Computed values

gaseous Si(OH)2, name: dihydroxosilicon
functional: ωB97X-D3(BJ)
E_ZPE: 0.771 eV
ω_min (harmonic): 331 cm⁻¹
ω_max (harmonic): 3901 cm⁻¹

amorphous HfO2 surface bearing 6.7 OH groups per nm², reaction C3H9OSi* + H2O → C3H10OSi + OH* at a full inhibitor layer of (dimethylamino)trimethylsilane (bound by SiMe3(NMe2) + H* → SiC3H9* + C2H7N; 2.5 per nm²), 1.19 nm² periodic slab model
functional: r2SCAN+rVV10
remark: one patch of a glass that a learned potential made
d_O-Hf (new bond, product state): 1.95 Å

gaseous SiH2Et2⁺, doublet, cation of: diethylsilane
functional: ωB97X-D3(BJ)
lowest Hirshfeld spin population on one ethyl ligand: 0.07
highest Hirshfeld spin population on one ethyl ligand: 0.69

thermal ALD of Ni2Si on Ni-terminated δ-Ni2Si(100) (axes b < a < c) from NiCp2, then SiH3Cl, doses: 10 Pa for 2 s then 100 Pa for 10 s, with 5 s purges
functional: a mean-field microkinetic model on r2SCAN+rVV10//rev-vdW-DF2 (worse than guessing on published processes)
remark: this model missed its lab check; the model has no sink for the precursor's carbon, so any that stays limits growth; saturation is unsure, as dense layers rebuild the surface; no growth of Ni2Si, with solid SiC favoured; that may be false, as this functional puts deposition too far uphill
net growth per cycle (GPC) of Ni at 100 °C: 0.00 atoms/nm²
net growth per cycle (GPC) of Si at 100 °C: 0.00 atoms/nm²
net growth per cycle (GPC) of Ni at 300 °C: 0.00 atoms/nm²
net growth per cycle (GPC) of Si at 300 °C: 0.00 atoms/nm²

amorphous In-Ga-Zn-O (In:Ga:Zn = 3:1:2), In atom (neighbours O at 2.05, 2.10, 2.11, 2.19 and 2.21 Å; nearest metal Zn at 2.98 Å; 5.01 Å from the defect) at an O vacancy holding one H (charge 0; as H on metal; the missing O was bonded to 3 In and 1 Ga; nearest metals In at 2.0 Å, Ga at 2.1 Å, In at 2.2 Å, In at 2.3 Å and Zn at 3.2 Å)
functional: r2SCAN
remark: a learned potential made the glass; it may ionize in a larger cell; this form is never the stable one in HSE06
s-orbital spin population in the atom's PAW sphere: 0.002 electrons
p spin population ρ_p inside the atom's PAW sphere: 0.002 electrons
l = 2 spin population in the atom's PAW augmentation sphere: 0.000 electrons

quartz (O2Si) (#154), O-O pair (O_i–O_i), charge 0, spin 1, about C1 symmetry, nucleus: O with 2 Si at 1.60 to 1.61 Å, 2.47 Å from the atom with the most spin
functional: r2SCAN on HSE06 geometries
¹⁷O quadrupole coupling constant: -6.18 MHz
spin density integrated over the atom's Voronoi cell: 0.002 electrons

isolated rhodium adatom on the clean (0001) face of alpha-phase Al2O3
functional: transition-state theory on r2SCAN+rVV10
remark: this method missed its lab check on barriers
k_hop per path along the easiest direction (T = 25 °C): 60000 s⁻¹
k_hop per path along the easiest direction (T = 100 °C): 2e+06 s⁻¹
k_hop per path along the easiest direction (T = 250 °C): 1.1e+08 s⁻¹
k_hop per path along the easiest direction (T = 400 °C): 1e+09 s⁻¹

amorphous In-Ga-Zn-O (In:Ga:Zn = 5:1:3), Ga atom (bonded to 4 O at 1.83 to 1.90 Å), melt-quench model no. 2, without defects
functional: r2SCAN
remark: such values missed their lab check; a learned potential made the glass
NQCC C_Q for Ga-71: 16.6 MHz
electric field gradient asymmetry parameter: 0.29

CH3CH(CH2)OH(a) → CH3C(CH2)OH(a) + H(a) on the Ni(111) facet
functional: RPBE//rev-vdW-DF2
remark: not checked against measurements
ΔE of reaction with adsorbates at infinite separation: -0.11 eV

tetragonal P42/nmc phase of ZrO2 with La (6.25% of cation sites) and Al (6.25% of cation sites), charge-balanced by vacancies on 3.12% of the O sublattice, fully relaxed Zr28La2Al2O62 supercell, one special quasi-random structure
functional: PBEsol
remark: not checked against measurements; the tetragonal cell is distorted, and is tetragonal only on average
calculated energy gap (counting any defect levels): 3.79 eV

CuCl surface with (110) orientation, reaction Cu(CNCH3)* + Cl* → Cu vacancy + CuCl(CNCH3)(g) at a top Cu atom (originally bonded to 3 Cl), in-plane supercell area: 1.60 nm2
functional: rev-vdW-DF2//r2SCAN+rVV10
remark: not checked against measurements; the whole slab distorted, so it may not be the real surface
E_des(etch product): 1.51 eV

gaseous RuHF⁺, quartet, cation of: fluorohydridoruthenium
functional: ωB97X-D3(BJ)
vibrational wavenumber in the harmonic approximation (mode 1 out of 3, lowest first): 621 cm⁻¹
vibrational wavenumber in the harmonic approximation (mode 2 out of 3, lowest first): 758 cm⁻¹
vibrational wavenumber in the harmonic approximation (mode 3 out of 3, lowest first): 2214 cm⁻¹